[r2SCAN ΔSCF] cubic scandium sesquioxide in Ia-3, No. 206, nearest-neighbor Zr_Sc–Zr_Sc pair, charge 0, on the Sc site with 6 O at 2.08 to 2.16 Å, atom: Sc with 6 O at 2.08 to 2.32 Å, 3.4 Å from the defect (remark: such values missed their lab check, which had only other elements): core-level Sc 2p binding-energy shift (relative to the same site in the perfect crystal) = -1.46 eV, core-level Sc 2p binding-energy shift (relative to the mean over Sc's sites in the perfect crystal) = -1.48 eV, initial-state part of the Sc 2p shift (relative to the same site in the perfect crystal) = -0.43 eV, final-state (screening) part of the Sc 2p shift (relative to the same site in the perfect crystal) = -1.03 eV